Computed values

SiH3Cl on bare TiO2 anatase (101), coverage 0.86 per nm², reacted: split into SiH3 (on O) and Cl (on Ti), 1 Si-Cl bond opened by RPBE-D3//r2SCAN+rVV10 (remark: not checked against measurements; other products may be lower) => reactive adsorption energy from the gas (negative if exothermic) -0.92 eV
MeSO3H adsorbed on hydroxylated monoclinic HfO2(-111), with 2.3 terminal OH and 2.3 bridging OH per nm², coverage 0.76 per nm², reacted: split into CH3SO3 (on Hf) and H (on O), 1 O-H bond opened by ωB97M-V//r2SCAN+rVV10 (remark: not checked against measurements; other products may be lower) => reactive adsorption energy from the gas (negative if exothermic) -2.72 eV